Calculated properties

Q: What does DFT (r2SCAN) give for interstitial Mn in zinc-blende BP (F-43m) (remark: a lower state may be missing)?
A: The number of singly occupied orbitals in the +2 charge state is 5, the number of singly occupied orbitals in the -1 charge state is 2, the on-site magnetic moment of Mn in the +2 charge state, integrated over the PAW sphere is 3.35 μ_B and the on-site magnetic moment of Mn in the -1 charge state, integrated over the PAW sphere is 1.54 μ_B.

Task: estimate the DFT (r2SCAN) result for a silicon-for-phosphorus substitution in Ga$_3$AlP$_4$ (P$\bar{4}$3m, No. 215) (an ordered alloy).
Answer: number of singly occupied orbitals in the 0 charge state 1, number of singly occupied orbitals in the -1 charge state 0.0 and on-site magnetic moment of Si in the 0 charge state, integrated over the PAW sphere 0.14 μ_B

Q: What does DFT (r2SCAN) give for a titanium-for-aluminum substitution in InAlP$_2$ (P$\bar{4}$m2, No. 115) (remark: the spin is unsure)?
A: The number of singly occupied orbitals in the +1 charge state is 0.0, the number of singly occupied orbitals in the 0 charge state is 1, the number of singly occupied orbitals in the -1 charge state is 2, the on-site magnetic moment of Ti in the 0 charge state, integrated over the PAW sphere is 0.85 μ_B and the on-site magnetic moment of Ti in the -1 charge state, integrated over the PAW sphere is 1.42 μ_B.

Task: estimate the r2SCAN+rVV10 result for a hafnium-for-cadmium substitution in Mg$_3$CdTe$_4$ (P$\bar{4}$3m, No. 215) (an ordered alloy) (remark: the spin is unsure).
Answer: number of singly occupied orbitals in the +2 charge state 0.0, number of singly occupied orbitals in the +1 charge state 1, number of singly occupied orbitals in the 0 charge state 2, on-site magnetic moment of Hf in the +1 charge state, integrated over the PAW sphere 0.64 μ_B and on-site magnetic moment of Hf in the 0 charge state, integrated over the PAW sphere 1.15 μ_B

Task: estimate the DFT (r2SCAN) result for a boron-for-nitrogen substitution in ScAl$_7$N$_8$ (Cm, No. 8) (an ordered alloy, on the 2a site with 4 Al neighbours at a mean 1.94 Å) (remark: the spin is unsure).
Answer: number of singly occupied orbitals in the +6 charge state 0.0 and number of singly occupied orbitals in the +5 charge state 1

Task: estimate the DFT (r2SCAN) result for a fluorine interstitial in MgZnO$_2$ (Pmc2$_1$, No. 26) (an ordered alloy) (remark: a lower state may be missing; the guest may have taken a host atom's site).
Answer: number of singly occupied orbitals in the +1 charge state 0.0

Q: What does DFT (r2SCAN) give for a scandium-for-zirconium substitution in HfZrO$_4$ (P$\bar{1}$, No. 2) (an ordered alloy)?
A: The number of singly occupied orbitals in the +1 charge state is 0.0, the number of singly occupied orbitals in the 0 charge state is 1 and the number of singly occupied orbitals in the -1 charge state is 0.0.

Q: What does DFT (r2SCAN) give for a manganese-for-gallium substitution in Ga$_7$AlAs$_8$ (F$\bar{4}$3m, No. 216) (an ordered alloy, on the 4a site with 4 As neighbours at a mean 2.46 Å)?
A: The number of singly occupied orbitals in the 0 charge state is 4, the number of singly occupied orbitals in the -1 charge state is 5, the on-site magnetic moment of Mn in the 0 charge state, integrated over the PAW sphere is 4.03 μ_B and the on-site magnetic moment of Mn in the -1 charge state, integrated over the PAW sphere is 4.21 μ_B.

Task: estimate the DFT (r2SCAN) result for a molybdenum interstitial in rhombohedral LaAlO$_3$ (R$\bar{3}$c, No. 167) (remark: the spin is unsure; a lower state may be missing; the guest may have taken a host atom's site).
Answer: number of singly occupied orbitals in the +6 charge state 0.0, number of singly occupied orbitals in the +5 charge state 1, number of singly occupied orbitals in the +4 charge state 2, on-site magnetic moment of Mo in the +5 charge state, integrated over the PAW sphere 0.78 μ_B and on-site magnetic moment of Mo in the +4 charge state, integrated over the PAW sphere 1.54 μ_B

Task: estimate the r2SCAN+rVV10 result for a niobium-for-aluminum substitution in In$_3$AlAs$_4$ (P$\bar{4}$3m, No. 215) (an ordered alloy) (remark: the spin is unsure).
Answer: number of singly occupied orbitals in the +2 charge state 0.0, number of singly occupied orbitals in the +1 charge state 1, number of singly occupied orbitals in the 0 charge state 2, on-site magnetic moment of Nb in the +1 charge state, integrated over the PAW sphere 0.73 μ_B and on-site magnetic moment of Nb in the 0 charge state, integrated over the PAW sphere 1.32 μ_B

Q: What does DFT (r2SCAN) give for a platinum-for-tungsten substitution in WO$_3$ (P2$_1$/c, No. 14) (remark: the spin is unsure)?
A: The number of singly occupied orbitals in the +4 charge state is 4, the number of singly occupied orbitals in the +1 charge state is 3, the number of singly occupied orbitals in the 0 charge state is 2, the number of singly occupied orbitals in the -1 charge state is 1 and the number of singly occupied orbitals in the -2 charge state is 0.0.

Q: What does DFT (r2SCAN) give for Be on Mg's site in rutile MgF2 (P42/mnm)?
A: The number of singly occupied orbitals in the +1 charge state is 1 and the number of singly occupied orbitals in the 0 charge state is 0.0.